First-principles data

B<sub>3</sub>CSc<sub>2</sub> (No. 51)
functional: r²SCAN
bulk modulus: 214 GPa

(311) Al<sub>9</sub>Ru<sub>16</sub>Ta<sub>7</sub> surface (No. 225)
functional: r²SCAN
surface energy: 3.22 J/m2

BaSr5Fe2Ga2O12 (Amm2), (113) surface
functional: r2SCAN+U
surface energy: 0.92 J/m2

Ge<sub>4</sub>KNi<sub>4</sub>Sc<sub>16</sub>Te<sub>16</sub> (No. 187)
functional: r2SCAN+rVV10
density: 5.11 g/cm³
energy above competing phases: 50 meV/atom
cohesive energy: 4.75 eV/atom